Task: estimate the PET-OMAD-S (machine-learned potential) result for the (111) face of CaF2-type nickel disilicide (9.4 Å thick).
Answer: γ_surf 1.16 J m-2

Task: estimate the PBE result for the (110) face of rock-salt potassium fluoride (5.6 Å thick) (remark: doubtful: it includes the strain energy of another functional's geometry).
Answer: γ_surf 0.41 J m-2

Q: What does SevenNet-0 (machine-learned potential) give for the (10-10) face of HfWN2 (space group No. 164) (7.6 Å thick)?
A: The γ_surf is 0.39 J m-2.

Q: What does PBE give for the (11-20) face of AgCuBr2 (space group No. 156) (4.2 Å thick)?
A: The γ_surf is 0.04 J m-2.

Task: estimate the PBE result for the (100) surface of Ag2ZnSiSe4 (space group I-4) (15.0 Å film).
Answer: γ_surf 0.35 J m-2

Q: What does PBEsol give for the (11-20) face of ordered Hf0.5Zr0.5N (space group No. 187) (7.9 Å thick)?
A: The γ_surf is 2.84 J m-2.

Task: estimate the PET-OMat-S (machine-learned potential) result for the (111) face of CdH2 (space group No. 225) (17.5 Å thick) (remark: doubtful: the cells may differ in a second way, such as a distortion that only some of them made, so their differences needn't come from the stated change).
Answer: γ_surf -0.45 J m-2

Q: What does r2SCAN give for the (100) surface of TiNbCu2 (space group P2/m) (4.8 Å film) (remark: doubtful: it includes the strain energy of another functional's geometry)?
A: The γ_surf is 2.22 J m-2.

Task: estimate the PBE result for the (010) surface of Ga2AlAs3 (space group Imm2) (12.2 Å film).
Answer: γ_surf 0.55 J m-2

Q: What does r2SCAN give for the (11-20) face of Pt3NiAl6 (space group No. 156) (8.3 Å thick) (remark: doubtful: it includes the strain energy of another functional's geometry)?
A: The γ_surf is 1.63 J m-2.

Q: What does EAM (force field) give for the (0001) face of hcp iron (5.7 Å thick)?
A: The γ_surf is 2.27 J m-2.
Measurements on Fe (phase not stated) find a mean surface energy of 2.1 J/m² (generally measured just below melting point).

Q: What does PW91 give for the (11-20) face of 2H-silver aluminate (7.2 Å thick) (remark: doubtful: it includes the strain energy of another functional's geometry)?
A: The γ_surf is 1.16 J m-2.

Q: What does MACE-MPA-0 (machine-learned potential) give for the (010) surface of Ta2NbN3 (space group Amm2) (5.9 Å film)?
A: The γ_surf is 2.54 J m-2.

Task: estimate the PBE result for the (110) face of aluminum tantalate (space group No. 109) (4.6 Å thick).
Answer: γ_surf 0.93 J m-2

Q: What does MACE-MPA-0 (machine-learned potential) give for the (100) face of wurtzite-derived magnesium germanium nitride (10.9 Å thick)?
A: The γ_surf is 1.72 J m-2.

Q: What does SevenNet-0 (machine-learned potential) give for the (010) face of disilicon dinitride oxide (space group No. 36) (11.0 Å thick)?
A: The γ_surf is 2.12 J m-2.